{"compound": "anti-CdCl2-type cesium oxide", "system": "-0.75% biaxial strain in the (0001) plane", "method": "revPBE+D3(BJ)", "CBM effective mass [mₑ]": 0.36}
{"compound": "SnSi7C8", "space_group": "P3m1", "method": "PBE+D3", "CBM effective mass [mₑ]": 0.39}
{"compound": "demicheleite-(Br) (bismuth sulfobromide)", "system": "+1.5% biaxial strain in the (100) plane", "method": "PBE+D3", "CBM effective mass [mₑ]": 0.39}
{"compound": "silicon carbide (SiC)", "space_group": "P-6m2", "system": "+2% uniaxial strain along [1-100]", "method": "DFT-LDA", "CBM effective mass [mₑ]": 0.34, "experiment": "unstrained SiC (α, P63mc): electron mass = 0.62 m_e (weighted average over directions)"}
{"compound": "GeSi15", "space_group": "P3m1", "system": "+1.2% shear strain between [0001] and [11-20]", "method": "GGA-PBEsol", "remark": "doubtful: the gap is so narrow that the bands may be inverted", "CBM effective mass [mₑ]": 0.28}
{"compound": "alpha-beryllium chloride", "space_group": "Ibam", "method": "DFT-LDA", "CBM effective mass [mₑ]": 0.37}
{"compound": "Cd2AlIn3O8", "space_group": "R-3m", "system": "+3.6% biaxial strain in the (0001) plane", "method": "GGA-PBE", "CBM effective mass [mₑ]": 0.15}
{"compound": "yttrium niobate (YNbO4)", "space_group": "P-4m2", "method": "r²SCAN", "remark": "doubtful", "CBM effective mass [mₑ]": 0.69}
{"compound": "CdZn5STe5", "space_group": "P3m1", "method": "GGA-PBEsol", "remark": "doubtful: the gap is so narrow that the bands may be inverted", "CBM effective mass [mₑ]": 0.10}
{"compound": "Ga2Al2PAs3", "space_group": "P-4m2", "system": "+0.5% biaxial strain in the (001) plane", "method": "DFT-LDA", "CBM effective mass [mₑ]": 0.09}
{"compound": "Mg4GeSnO8", "space_group": "P2/m", "system": "on the lattice of Mg4HfSnO8", "method": "r²SCAN", "CBM effective mass [mₑ]": 0.31}
{"compound": "MgCdZn2O4", "space_group": "Amm2", "system": "+1.2% biaxial strain in the (001) plane", "method": "PBEsol+D3", "CBM effective mass [mₑ]": 0.18}
{"compound": "MgZn2O3", "space_group": "P3m1", "method": "GGA-PBEsol", "CBM effective mass [mₑ]": 0.21}
{"compound": "Sc2Al3BN6", "space_group": "P3m1", "method": "GGA-PBE", "CBM effective mass [mₑ]": 0.69}
{"compound": "CaSO4", "space_group": "F-43m", "system": "at 3 GPa", "method": "PBEsol+D3", "CBM effective mass [mₑ]": 0.71}
{"compound": "rubidium hexafluoroantimonate (RbSbF6)", "space_group": "R-3", "system": "-2.4% biaxial strain in the (10-10) plane", "method": "GGA-PBEsol", "CBM effective mass [mₑ]": 0.85}
{"compound": "Zn4HfSiO8", "space_group": "I-4", "method": "r²SCAN", "CBM effective mass [mₑ]": 0.36}
{"compound": "Rb2PdC2", "space_group": "P-3m1", "system": "on the lattice of K2PdC2", "method": "DFT-LDA", "CBM effective mass [mₑ]": 0.43}
{"compound": "TiGeO4", "space_group": "Pmmm", "system": "+1% uniaxial strain along [100]", "method": "GGA-PBE", "CBM effective mass [mₑ]": 0.45}
{"compound": "SnSiC2", "space_group": "P63mc", "system": "+4.5% shear strain between [1-100] and [0001]", "method": "GGA-PBEsol", "remark": "doubtful", "CBM effective mass [mₑ]": 0.31}
{"compound": "SrPbZrTiO6", "space_group": "F-43m", "system": "+3.6% biaxial strain in the (001) plane, other dimensions held", "method": "GGA-PBE", "remark": "doubtful", "CBM effective mass [mₑ]": 0.78}
{"compound": "TaNb2VO10", "space_group": "P-4", "method": "GGA-PBEsol", "remark": "doubtful", "CBM effective mass [mₑ]": 1.05}
{"compound": "GeBiSbS4", "space_group": "R3m", "method": "DFT-LDA", "remark": "doubtful: the gap is so narrow that the bands may be inverted", "CBM effective mass [mₑ]": 0.20}
{"compound": "Na2Li2TeSe", "space_group": "R3m", "method": "GGA-PBEsol", "CBM effective mass [mₑ]": 0.25}